When Bi substituting for Ti (8-fold site) in Ti5Si3 [P63/mcm] (1 in 30) is calculated with r2SCAN meta-GGA, the near-Fermi-level density of states (DOS, window half-width ≈ 0.4 eV) is 0.686 states/eV per atom.

We ran r2SCAN meta-GGA on a neutral Zn vacancy (site 2 of 3) in Mg2Zn3S2Te3 [Cm, no. 8] (30-atom host supercell) (remark: doubtful: the moment doesn't fit the electron count, so bands are partly filled on this k-mesh) and found that its calculated maximum bandgap in the neighbourhood of the Fermi energy is 2.041 eV and its calculated E_LUMO − E_HOMO is 0.000 eV.